{"compound": "LaSc5Rh4", "space_group": "P4/mmm", "system": "(110) surface, 9.1 Å film", "method": "r²SCAN+SOC", "WF [eV]": 3.65}
{"compound": "TiVAl2", "system": "(100) film, about 8 Å thick ({110} on the underlying tetragonal axes)", "method": "TM", "WF [eV]": 4.25}
{"compound": "(11-20)-oriented LaYZn2In2 surface", "space_group": "P-3m1", "system": "thickness t = 7.0 Å", "method": "r²SCAN+rVV10+SOC", "WF [eV]": 3.89}
{"compound": "SrZnBiSb", "space_group": "I4/mmm", "system": "(100) surface, 6.7 Å film", "method": "PBEsol", "WF [eV]": 3.97}
{"compound": "Y5PdIn4", "space_group": "P4/mmm", "system": "(110) surface, 5.0 Å film", "method": "r²SCAN", "WF [eV]": 3.24}
{"compound": "(100)-oriented Au3In4Sn2 surface", "space_group": "I-4m2", "system": "thickness t = 9.3 Å", "method": "r²SCAN+SOC", "WF [eV]": 4.43}
{"compound": "(100)-oriented NbAs2 surface", "space_group": "C2/m", "system": "thickness t = 12.2 Å", "method": "HSE06", "remark": "doubtful", "WF [eV]": 4.89}
{"compound": "Fe3Sn", "system": "thin film exposing the (10-10) face, ~9 Å thick, outermost Sn replaced by Pb", "method": "MS-PBEl", "WF [eV]": 4.23}
{"compound": "(010)-oriented La2Ni2Ga surface", "space_group": "C2/c", "system": "thickness t = 11.0 Å", "method": "r²SCAN", "WF [eV]": 2.96}
{"compound": "(100)-oriented Mg4ScSe5 surface", "space_group": "I4/mmm", "system": "thickness t = 7.7 Å", "method": "r²SCAN+SOC", "WF [eV]": 3.18}
{"compound": "(10-10)-oriented Sc4AgIn2Ga surface", "space_group": "R-3m", "system": "thickness t = 7.0 Å", "method": "PBEsol", "WF [eV]": 3.67}
{"compound": "(100)-oriented Pd3S surface", "space_group": "Cmcm", "system": "thickness t = 7.3 Å", "method": "HSE06", "WF [eV]": 4.21}
{"compound": "(110)-oriented Nb4VC5 surface", "space_group": "C2/m", "system": "thickness t = 8.8 Å", "method": "PBEsol", "WF [eV]": 3.63}
{"compound": "Nb2Mo3S7Se3", "system": "neutral Nb-on-Se antisite (Nb_Se) (site 2 of 3) in a sheet, 30-site supercell", "method": "HSE06", "remark": "doubtful", "WF [eV]": 6.04}
{"compound": "Zr3S5Te", "system": "Sb substituting for S (site 1 of 2) in a sheet, 1 in 20", "method": "HSE06", "WF [eV]": 5.76}
{"compound": "(110)-oriented Ta4WRu surface", "space_group": "P4/mmm", "system": "thickness t = 6.8 Å", "method": "r²SCAN", "WF [eV]": 4.68}
{"compound": "Pd2Au6Al", "space_group": "C2/m", "system": "(110) surface, 8.7 Å film", "method": "PBEsol", "WF [eV]": 4.89}
{"compound": "(10-10)-oriented SrCu3Si2 surface", "space_group": "P63/mmc", "system": "thickness t = 3.5 Å", "method": "HSE06", "remark": "doubtful", "WF [eV]": 3.46}
{"compound": "Zr6C3O2", "space_group": "C2/m", "system": "(110) surface, 4.7 Å film", "method": "r²SCAN", "WF [eV]": 3.30}
{"compound": "IrRh4", "space_group": "I4/m", "system": "(110) surface, 8.5 Å film", "method": "PBEsol", "WF [eV]": 4.74}
{"compound": "(11-20)-oriented Ta2Nb2CN surface", "space_group": "P3m1", "system": "thickness t = 9.3 Å", "method": "HISS", "WF [eV]": 3.40}
{"compound": "(110)-oriented MgZrIrIn surface", "space_group": "F-43m", "system": "thickness t = 9.3 Å", "method": "SCAN+rVV10", "WF [eV]": 3.93}
{"compound": "(100)-oriented Ni2AuIn2 surface", "space_group": "P4/mbm", "system": "thickness t = 3.4 Å", "method": "PBEsol", "WF [eV]": 4.26}
{"compound": "(101)-oriented Au2Cu3 surface", "space_group": "I4/mmm", "system": "thickness t = 9.0 Å", "method": "r²SCAN", "WF [eV]": 4.63}